Cr2Hf3C2N3 in R3m by PBEsol+DMFT => max. long-lived d moment (PM state) 2.517 μB, largest instantaneous d-shell magnetic moment 2.833 μB